First-principles data

compound	symmetry	case	method	result
hexagonal MnCoGe	P63/mmc, #194	substitutional Au on the Mn site (Au_Mn), 1 in 12	r²SCAN	cell parameter a 4.079 Å; length of lattice vector c 5.351 Å; average distance from the impurity site to the 14 nearest atoms 2.734 Å; volume change per atom 1.031 %
SiBiTe3	P-31m, #162	-	r2SCAN+D3(BJ)	cell parameter a 7.291 Å; length of lattice vector c 7.312 Å; crystal density 6.116 g/cc; average nearest-neighbor distance 2.607 Å; mean separation ⟨d⟩ between silicon and its 4 closest neighbors 2.468 Å
Li3RuO4	P2/c	-	HSE06	cell parameter a 5.099 Å; b-axis length 5.842 Å; length of lattice vector c 5.071 Å
AgCu2PS4	Pmn21	Ir substituting for Ag, 1 in 4	HSE06	cell parameter a 7.539 Å; b-axis length 6.279 Å; length of lattice vector c 6.255 Å; average distance from the impurity site to the 4 nearest atoms 2.384 Å; volume change per atom -2.075 %
CsAsH	C2/m, #12	-	HSE06	cell parameter a 12.37 Å; b-axis length 5.678 Å; length of lattice vector c 5.217 Å; crystal density 3.785 g/cc; average nearest-neighbor distance 2.059 Å; ∠(a, c) of the conventional cell 89.25 deg
awaruite (Ni3Fe)	-	substitutional Mo on the Fe site (Mo_Fe), 25% Mo	PBEsol	cell parameter a 3.515 Å; average distance from the impurity site to the 12 nearest atoms 2.497 Å; volume change per atom 2.386 %
Ca2LaIn9	P4/mmm	Zn substituting for In (site 4 of 4), 1 in 18	r²SCAN	cell parameter a 4.706 Å; length of lattice vector c 13.98 Å; average distance from the impurity site to the 12 nearest atoms 3.286 Å; volume change per atom -1.239 %
HfZr2SnSe8	P-3m1, #164	substitutional vanadium on the Hf site, 1 in 4	r2SCAN+D3(BJ)	cell parameter a 3.775 Å; length of lattice vector c 24.66 Å; average distance from the impurity site to the 6 nearest atoms 2.592 Å; volume change per atom -1.208 %